HSE06 on r²SCAN+rVV10 geometries gives GaN (wurtzite), B content 4.17% of cation sites ((0001) film, 0% epitaxial strain, one Ga46B2N48 SQS supercell) (remark: this method missed its lab check) a calculated E_gap (counting any defect levels) of 3.37 eV.
HSE06 on r²SCAN+rVV10 geometries gives polar orthorhombic (space group No. 29) HfO2 co-substituted with Gd (12.5% of cation sites) and Ge (6.25% of cation sites) plus compensating O-site vacancies (3.12% of O sites) (relaxed lattice parameters and positions (zero stress), one Hf26Gd4Ge2O62 SQS, no configurational averaging) (remark: not checked against measurements; 4f levels left out) a calculated E_gap (counting any defect levels) of 5.27 eV.
HSE06 on r²SCAN+rVV10 geometries predicts that ZnO, layered hexagonal, buckling suppressed by constraint, cation-site dopants Na (4.17%) and Sc (4.17%) (relaxed lattice parameters and positions (zero stress), one Zn44Na2Sc2O48 SQS, no configurational averaging) (remark: this method missed its lab check) has a calculated E_gap (counting any defect levels) of 2.72 eV.
HSE06 on r²SCAN+rVV10 geometries predicts that tetragonal (P42/nmc) Hf0.5Zr0.5O2 with Sr on 6.25% of the cation sites and compensating vacancies on 3.12% of the O sites (clamped to the polar phase's (111) plane at +2% biaxial strain, in its own lowest orientation, one quasi-random Hf15Zr15Sr2O62 cell) (remark: not checked against measurements; the tetragonal cell is distorted, and is tetragonal only on average) has a calculated E_gap (counting any defect levels) of 5.39 eV.